perovskite SrTiO3 with 4 Ca for Sr in 8 formula units, one quasi-random cell, (001) film at +1% biaxial strain, space group Pm by r2SCAN+rVV10 (remark: not checked against measurements; for one orientation of the dopants) => in-plane stress (σxx + σyy)/2 (tensile positive) 1.7 GPa